At the PBEsol level, intermetallic Cu₃In (P6₃/mmc, no. 194) shows an E_form of -0.01 eV per atom.
According to HSE06, CdHg₃ZnSe₅ (cadmium mercury zinc selenide) (Imm2, no. 44) has a calculated largest energy gap near the Fermi level of 0.514 eV and a calculated energy of the lowest unoccupied state relative to the highest occupied state of 0.514 eV.
According to r2SCAN, a neutral La vacancy defect in LaPtSb (lanthanum platinum antimonide) (P6₃mc, no. 186) (24-atom supercell, elemental reference states) (remark: doubtful) has a defect formation energy of 4.62 eV.
According to r2SCAN, a neutral Ti vacancy in TiNbSi4 (C2/m) (36-atom cell, from the pure elements) has a defect formation energy of 2.15 eV.
At the r2SCAN level, intermetallic CaPd₆Bi (P4/mmm, no. 123) shows a near-Fermi-level density of states (DOS, window half-width ≈ 0.4 eV) of 0.477 states/eV per atom.
At the AM05 level, intermetallic TaNi₂Zn (P4/mmm, no. 123) shows a calculated band gap of 0.00 eV.
According to PBEsol, As5 Bi3 Te6 (Pm, no. 6) has an E_form of -0.03 eV per atom.
At the rVV10 level, a two-dimensional crystal of LiCN₄H₂O (P1̄, no. 2) (1 ML) shows an electron affinity of 1.72 eV.